Compound & Symmetry & System & Theory & Remark & Result & experimental value \\
\hline
AlNb₂Ta & P4/mmm & Mo substitutional on Ta, 1 out of 8 & BLYP & - & density of states within about 0.4 eV of the Fermi level 0.736 states/eV per atom & - \\
AgInBi & Immm & (001) surface, 5.9 Å film & r²SCAN+SOC & doubtful & work function 4.14 eV & - \\
ordered LuSe₀.₇₅S₀.₂₅ & Pm3̄m & neutral S on the Se site, 32-atom simulation cell & r2SCAN & - & mean outward shift of the defect site's first shell of neighbours -0.153 Å; largest shift of a host atom 0.166 Å & - \\
In₃RhCa₂ & R3̄m & Zr substitutional on Ca, 1 out of 8 & MACE-MPA-0 (machine-learned potential) & - & substitution energy 0.83 eV & - \\
ordered Hf₀.₂₅Zr₀.₇₅S₂ & P2/m & - & GLLB-SC & - & hole mass (harmonic mean over directions) 0.881 m_e & - \\
rhombohedral As₂Te₃ & - & Si substitutional on Te (3-fold site), 1 out of 21 & r²SCAN+rVV10 & - & mean distance from the doped site to its 3 nearest neighbours 2.531 Å; change in volume per atom -1.678 % & - \\
MoNb₃ZrHfN₆ & Amm2 & - & TM & doubtful: it includes the strain energy of another functional's geometry & energy of formation -1.27 eV per atom & - \\
GaBP₂ & P3m1 & (112̄0) face, d_slab = 5.2 Å & HSE06 & - & mean distance to the nearest neighbour 2.065 Å; distance between the film's outermost nuclei 4.377 Å; shortest distance between two atoms 1.881 Å & - \\
RhNi3 & Pm-3m & - & PBEsol & without LO-TO splitting & top optical phonon 274 cm⁻¹ & - \\
WSc₂Ba₃O₉ & P3̄m1 & neutral O vacancy (next to 2 Sc), 30-atom simulation cell & r²SCAN+rVV10 & - & net spin moment of the cell 1.947 μB; largest spin moment on one atom 0.238 μB & - \\
LaCoO3 & Pnma & - & r²SCAN+rVV10 & - & theoretical band gap 0.56 eV & LaCoO3 (perovskite, R-3c): band gap 0.5 eV (low-spin state, t2g to eg gap) \\
purple plague (Al₂Au) & - & Pt substitutional on Al, 1 out of 16 & LDA & doubtful: it includes the strain energy of another functional's geometry & substitution energy 0.92 eV & - \\
Rh₂MnTi & P4/mmm & (110) face, d_slab = 8.7 Å & LDA & - & density of states within about 0.2 eV of the Fermi level 0.811 states/eV per atom; spin polarisation near the Fermi level 14.56 %; largest spin moment on one atom 3.685 μB & - \\
Pd₃Pt₂ & I4/mmm & - & r2SCAN & - & density of states within about 0.4 eV of the Fermi level 1.597 states/eV per atom & - \\
Zr₂ScAs & Cmcm & Sb substitutional on As, 1 out of 6 & LDA & doubtful: it includes the strain energy of another functional's geometry & substitution energy 1.22 eV & - \\
Ta₄V₂TiHf₃C₁₀ & Pm & - & PBEsol & - & theoretical band gap 0.00 eV & - \\
Tl₃Sr₅ & Fmmm & neutral Tl vacancy (site 1 of 3), 32-atom simulation cell & HSE06 & - & density of states within about 0.4 eV of the Fermi level 0.887 states/eV per atom & - \\
Al₃Rh₂Ir & P4/mmm & - & PET-MAD-S 1.6 (machine-learned potential) & without LO-TO splitting & top optical phonon 397 cm⁻¹ & - \\
M-TaGdO₄ & - & Bi substitutional on Ta, 1 out of 4 & r2SCAN & - & substitution energy 8.26 eV & - \\
Rh7Al & Fm-3m & Au substituting for Rh (next to 2 Al and 10 Rh), 1 in 28 & OFR2 & - & density of states within about 0.4 eV of the Fermi level 1.010 states/eV per atom & - \\
KBr & R3m & - & PBEsol & - & bulk modulus 15 GPa & KBr (NaCl structure, Fm-3m): bulk modulus 14.8 GPa (298 K, adiabatic) \\
AuBi & Fddd & (010) surface, 9.1 Å film & HSE06 & - & theoretical band gap 0.00 eV & - \\
ordered V₈Al₀.₅In₀.₅ & C2/m & - & PBEsol & - & theoretical band gap 0.00 eV & - \\
Tl2GeF6 & Fm-3m & O substituting for F, 1 in 24 & HSE06 & - & net spin moment of the cell 1 μB; largest spin moment on one atom 0.640 μB & - \\